DFT results

crystal  symmetry  system  functional  remark  result
IGZO  R3m, no. 160  Fe$_\text{i}$ defect, ordered model, q = +3, spin moment 5 μ$_{B}$, without phonon-carrier scattering, n$_{def}$ = 1×10²⁰ cm⁻³  r2SCAN + T-matrix and Boltzmann transport  this method missed its lab check on dopants that give free carriers; the defect's scattering is probably a little low; leaves out scattering by the defect's spin or reorientation; the real, disordered material conducts heat much less well  c-axis lattice thermal conductivity κ$_{L}$ at 300 K 12.9 W m-1 K-1
amorphous In-Ga-Zn oxide (In:Ga:Zn = 2:3:1)  -  Ga atom (bonded to 5 O; to 4 O without the defect; 3.99 Å from the defect) at an O vacancy (charge +2; the missing O was bonded to 1 In and 2 Ga; nearest metals Ga at 1.9 Å, Ga at 2.3 Å, In at 2.5 Å, In at 3.0 Å and Ga at 3.2 Å)  LAK on r2SCAN geometries  such values missed their lab check; a learned potential made the glass  ⁷¹Ga quadrupolar coupling constant C_Q -21.5 MHz
amorphous GaZnO_x (Ga/Zn = 5/1)  -  Ga atom (bonded to 4 O; 3.34 Å from the defect) at an O vacancy holding two H (charge 0; as two H on metals; the missing O was bonded to 2 Ga and 1 Zn; nearest metals Ga at 1.7 Å, Ga at 1.9 Å, Zn at 2.0 Å, Ga at 3.0 Å and Ga at 3.2 Å)  r2SCAN meta-GGA  such values missed their lab check; a learned potential made the glass  ⁷¹Ga quadrupolar coupling constant C_Q 22.8 MHz; electric field gradient asymmetry parameter 0.56
TaH(NH2)Cp2 adsorbed on N-terminated ε-TaN(10-11)  -  -  rev-vdW-DF2  an adsorbate's ring lies on the surface, and has nearly left its metal  net Bader charge of the adsorbate -1.01 e; work function shift on adsorption at 1 adsorbate per 1.96 nm² -0.66 eV; top harmonic vibrational frequency of the adsorbed species 3396 cm-1